Q: What does DFT (LDA) give for GaInSc$_{2}$S$_{6}$ in P$\bar{6}$m2?
A: The E$_{form}$ is -1.3 eV/atom.

Q: What does HSE06@PBE give for an isolated sheet of SnGeSe$_{4}$?
A: The IP is 6.3 eV.

Q: What does DFT-PBE give for CuBa$_{2}$O$_{2}$Te in P4/mmm (+0.5% uniaxial deformation along [001])?
A: The D(E) averaged from about 0.2 eV below to about 0.2 eV above E$_{F}$ is 0.402 states/eV per atom, the ΔE vs. the undeformed cell is 0.094 meV/atom and the uniaxial tensile stress (negative in compression) is 0.340 GPa.

Q: What does PBE+D3(BJ) give for tin(IV) oxide (SnO$_{2}$) in P6$_{3}$mc?
A: The elastic stiffness c33 is 37.04 GPa and the elastic stiffness c44 is 19.77 GPa.

Task: estimate the DFT-PBEsol result for AlZnEuP$_{2}$ in Cm (remark: doubtful).
Answer: D(E) averaged from about 0.4 eV below to about 0.4 eV above E$_{F}$ 0.492 states/eV per atom and electron spin polarization in an energy window around E$_{F}$ 47.22 %

Q: What does DFT (LDA) give for GaInAsBi in P3m1 (on the lattice of GaInAsSb)?
A: The mean nearest-neighbor separation is 2.516 Å and the ⟨d⟩ from the Bi site to its 4 NNs is 2.686 Å.

Task: estimate the PBE+D3(BJ) result for InSbTe$_{3}$ in R3m (-1% uniaxial deformation along [11$\bar{2}$0]).
Answer: mean ε$_{trans}$ 0.345 %

Q: What does PET-OMat-S (machine-learned potential) give for NiPtFe$_{2}$ in Pmmm (remark: without LO-TO splitting)?
A: The maximum zone-center phonon frequency (no LO-TO splitting) is 273 cm^-1.